Computed values

Within vdW-DF3-opt2, Ru4LiGaGe2 (P4/mmm, tetragonal) is found to have a density of states within about 0.2 eV of the Fermi level of 0.870 states/eV per atom. Within GW (G0W0 from r²SCAN), SrSbAsO6 (P-31m) is found to have a calculated band gap of 5.50 eV. V2OF5 (C2, monoclinic) (under biaxial strain of -1.2% in the (001) plane) was studied in DFT (r2SCAN), where its spin polarisation near the Fermi level equals 100 % and its largest spin moment on one atom equals 1.525 μB. SrAg3 (R-3m, rhombohedral) was studied in PET-OMat-S (machine-learned potential), where its lowest optical phonon at the zone centre (negative if imaginary) equals 38.04 cm⁻¹. Within GW (G0W0 from r²SCAN), MgSnHfO4 (Imma) is found to have a calculated band gap of 2.75 eV. Hf6WSi (Pm-3) was studied in DFT (r2SCAN), where its formation energy equals 0.00 eV per atom. Within DFT (PBEsol), CuAuAgSn2 (P3m1, trigonal) is found to have a volume of 19.9 Å³ per atom. CaCu6As2 (P4/mmm, tetragonal) (applied [110]–[001] shear of +2.25%) was studied in DFT (PBEsol), where its density of states within about 0.2 eV of the Fermi level equals 0.314 states/eV per atom, its energy relative to the unstrained cell equals 0.834 meV/atom and its shear stress equals 0.769 GPa. Ti2VNi3 (R-3m, rhombohedral) (ε_[1-100] = -1%, uniaxial) was studied in DFT (r2SCAN), where its mean transverse strain equals 0.268 %. InGa2BSb4 (P-4m2, tetragonal) was studied in DFT (PBEsol), where its lowest optical phonon at the zone centre (negative if imaginary) equals 34.96 cm⁻¹. Within hybrid DFT (HSE06), ZnGaAsS (R3m, rhombohedral) (under biaxial strain of +0.8% in the (0001) plane) is found to have a volume of 21.8 Å³ per atom. Within PET-OMat-S (machine-learned potential), BiNi8CuSn2 (P3m1, trigonal) is found to have a formation energy of 0.00 eV per atom. LaCu3O4 (Pm-3n, cubic) (under 4 GPa) was studied in DFT (PBEsol), where its volume equals 11.3 Å³ per atom. Within DFT (r2SCAN), BaBiCuS3 (Cmcm, orthorhombic) (remark: doubtful) is found to have an electron effective mass of 0.38 electron masses. krypton (Kr) (Fm-3m, cubic) (under 4 GPa) was studied in mBEEF, where its calculated smallest direct gap equals 9.109 eV. In the lab, Kr (solid, Fm-3m) at ambient pressure shows a band gap of 11.7 eV (from Wannier series limit, n=2 and 3 lines, optical exciton series). Ir4CuNi3 (Amm2) was studied in DFT (r2SCAN), where its density of states within about 0.4 eV of the Fermi level equals 1.235 states/eV per atom and its energy relative to the Fmm2 order equals -1.078 meV/atom.